Computed values

- Ge(100)-2×1 with the dangling bond of every dimer atom saturated by one H, etch step (*Ge)2GeF2 + HCl(g) → (*Ge)GeClF2 + *GeH (HCl breaking the Ge-Ge back bond; once the site has reacted with 1 HF), 1.28 nm² cell: transition-state theory on HSE06-D3(BJ)//r2SCAN+rVV10 (remark: r2SCAN+rVV10 missed its lab check on barriers) log10 of the rate of passage through the TS in s⁻¹ per free site from the gas-phase reactant at 1 Torr and 25 °C -23.8, log10 of the rate of passage through the TS in s⁻¹ per free site from the gas-phase reactant at 1 Torr and 250 °C -12.2, log10 of the rate of passage through the TS in s⁻¹ per free site from the gas-phase reactant at 1 Torr and 600 °C -5.9, common logarithm of the rate coefficient in s⁻¹ for crossing the barrier from the adsorbed state at 25 °C -19.1, common logarithm of the rate coefficient in s⁻¹ for crossing the barrier from the adsorbed state at 250 °C -5.6, common logarithm of the rate coefficient in s⁻¹ for crossing the barrier from the adsorbed state at 600 °C 1.6
- (0001) face of alpha-quartz SiO₂ bearing 9.7 geminal silanols per square nanometer, etch step (*O)SiF3 + H2S(g) → *OH + SiF3(SH)(g) (H2S breaking the last Si-O back bond; once the site has reacted with 1 HF), 1.44 nm² cell: transition-state theory on r2SCAN+rVV10 (remark: this method missed its lab check on barriers) log10 of the rate of passage through the TS in s⁻¹ per free site from the gas-phase reactant at 1 Torr and 25 °C -22.8, log10 of the rate of passage through the TS in s⁻¹ per free site from the gas-phase reactant at 1 Torr and 250 °C -12.7, log10 of the rate of passage through the TS in s⁻¹ per free site from the gas-phase reactant at 1 Torr and 600 °C -7.1, common logarithm of the rate coefficient in s⁻¹ for crossing the barrier from the adsorbed state at 25 °C -19.4, common logarithm of the rate coefficient in s⁻¹ for crossing the barrier from the adsorbed state at 250 °C -6.5, common logarithm of the rate coefficient in s⁻¹ for crossing the barrier from the adsorbed state at 600 °C 0.3
- Si(001)-2x1:H, reaction SnCl4(g) + H* → SnCl3* + HCl(g) (exchange with a surface group; the two bonds swap partners) at a surface Ge atom next to Si, 2.36 nm² cell: transition-state theory on r2SCAN+rVV10 (remark: not checked against measurements; a lower path may exist) log rate (base 10, s⁻¹ per free site) with the gas at 1 Torr as the initial state, at 400 °C -4.5, log rate (base 10, s⁻¹ per free site) with the gas at 1 Torr as the initial state, at 600 °C -2.9, log rate (base 10, s⁻¹ per free site) with the gas at 1 Torr as the initial state, at 800 °C -1.9, log rate (base 10, s⁻¹ per free site) with the gas at 1 Torr as the initial state, at 1000 °C -1.1, log10 of the rate coefficient in s⁻¹ for crossing the barrier out of the adsorbed state at 400 °C 4.2, log10 of the rate coefficient in s⁻¹ for crossing the barrier out of the adsorbed state at 600 °C 6.3
- monoclinic HfO₂(1̄11) ALD starting surface with 2.3 terminal hydroxyls and 2.3 bridging hydroxyls (OH) per nm², reaction (O)2Hf(C5H5)(NMe2)* + H2O → (O)2Hf(C5H5)(OH)* + HNMe2 (co-reactant's ligand exchange; following O-H* + HfCp(NMe2)3 → O-Hf(C5H5)(NMe2)2* + HNMe2 and then O-H* + O-Hf(C5H5)(NMe2)2* → (O)2Hf(C5H5)(NMe2)* + HNMe2; the grafted Hf is bonded to three O of the surface), 1.31 nm² cell: transition-state theory on RPBE//r2SCAN+rVV10 (remark: r2SCAN+rVV10 missed its lab check on barriers; the barrier may be largely the molecule's release from another site) log rate (base 10, s⁻¹ per free site) with the gas at 1 Torr as the initial state, at 300 °C 1.6, log rate (base 10, s⁻¹ per free site) with the gas at 1 Torr as the initial state, at 400 °C 1.7, log10 of the rate coefficient in s⁻¹ for crossing the barrier out of the adsorbed state at 100 °C 5.7, log10 of the rate coefficient in s⁻¹ for crossing the barrier out of the adsorbed state at 200 °C 7.3, log10 of the rate coefficient in s⁻¹ for crossing the barrier out of the adsorbed state at 300 °C 8.3, log10 of the rate coefficient in s⁻¹ for crossing the barrier out of the adsorbed state at 400 °C 9.0
- Si(110) with a monolayer of F (one on each outermost Si atom), etch step (*Si)(*SiF)2SiF + H2O(g) → (*Si)(*SiF)SiF(OH) + *SiHF (H2O breaking the Si-Si chain bond), 1.25 nm² cell: transition-state theory on rev-vdW-DF2//r2SCAN+rVV10 (remark: r2SCAN+rVV10 missed its lab check on barriers) log10 of the rate of passage through the TS in s⁻¹ per free site from the gas-phase reactant at 1 Torr and 25 °C -36.3, log10 of the rate of passage through the TS in s⁻¹ per free site from the gas-phase reactant at 1 Torr and 250 °C -19.6, log10 of the rate of passage through the TS in s⁻¹ per free site from the gas-phase reactant at 1 Torr and 600 °C -10.6, common logarithm of the rate coefficient in s⁻¹ for crossing the barrier from the adsorbed state at 25 °C -31.7, common logarithm of the rate coefficient in s⁻¹ for crossing the barrier from the adsorbed state at 250 °C -13.0, common logarithm of the rate coefficient in s⁻¹ for crossing the barrier from the adsorbed state at 600 °C -3.0
- β-Si₃N₄(0001) with mixed NH₂ (6.0 per nm²) and NH (6.0 per nm²) termination, reaction N-AlMe(OiPr)* + NH3 → N-Al(NH2)(OiPr)* + CH4 (co-reactant's ligand exchange; following N-H* + AlMe2(OiPr) → N-AlMe(OiPr)* + CH4; the grafted Al is bonded to one N and two NH2 of the surface), 1.50 nm² cell: transition-state theory on RPBE//r2SCAN+rVV10 (remark: r2SCAN+rVV10 missed its lab check on barriers; a lower path may exist) log rate (base 10, s⁻¹ per free site) with the gas at 1 Torr as the initial state, at 100 °C -6.5, log rate (base 10, s⁻¹ per free site) with the gas at 1 Torr as the initial state, at 200 °C -4.5, log rate (base 10, s⁻¹ per free site) with the gas at 1 Torr as the initial state, at 300 °C -3.1, log rate (base 10, s⁻¹ per free site) with the gas at 1 Torr as the initial state, at 400 °C -2.1